Formula & Symmetry & Case & Functional & Theoretical energy band gap [eV] \\
\hline
Cd2Hg3S2Te3 & R3m & (11-20) face, 4.4 Å slab & HISS & 2.54 \\
BaCu2Al & R-3m & (10-10) surface, 3.7 Å film & HSE06 & 0.00 \\
AgNiS2 & P63/mmc & - & HSE06 & 0.00 \\
Bi3SbS2Te4 & Pm & - & r²SCAN+rVV10 & 0.48 \\
ordered In0.5Ga0.5Se & C2/m & two-dimensional (2D) nanosheet, 1L & HSE12 & 2.74 \\
Cd4SnS4Se & R3m & (11-20) face, 3.9 Å slab & HSE06 & 2.98 \\
Mo3Cr4 & I4/mmm & (110) face, 8.4 Å slab & HISS & 0.00 \\
TlNiGaF6 & P312 & (11-20) face, 10.4 Å slab & HSE06 & 5.38 \\
BaSr3Zn2 & C2/m & - & PBEsol & 0.00 \\
KPbP & P63mc & (11-20) surface, 6.2 Å film & HISS & 0.91 \\
Cd3Zn3Te3SSe2 & Cm & - & HSE06 & 1.31 \\
In4AlP4Sb & I-4m2 & - & MS0 & 0.70 \\
GeSiS3 & P21/c & sheet, 1 layer & HISS & 3.66 \\
Rb2AuCuTe2 & - & (100) surface slab, around 8 Å in thickness, indices relative to the ordered structure's axes, outermost Rb exchanged for Cs & HSE06 & 2.15 \\
Mg3YSc3 & P63/m & (0001) surface, 13.1 Å film & HSE03 & 0.00 \\
NiAs-type SnCu & - & - & r²SCAN & 0.00 \\
RuNi2Cu & P4/mmm & (110) face, 5.4 Å slab & r²SCAN & 0.00 \\
Nb2Sn & I4/mmm & (001) face, 18.1 Å slab & r²SCAN+SOC & 0.00 \\
Hf2PdSi2 & C2/m & - & rev-vdW-DF2 & 0.00 \\
BaBi3 & Pm-3m & (311) face, 7.6 Å slab & r²SCAN+SOC & 0.00 \\
Ni3Ag5 & Cmmm & - & LDA & 0.00 \\
LaTiSb2 & P4/nmm & (101) face, 11.9 Å slab & HSEsol & 0.00 \\
WPt5 & Cmmm & - & HISS & 0.00 \\
D019 Ti3Sn & P63/mmc & (10-11) face, 6.9 Å slab & r²SCAN-L & 0.00 \\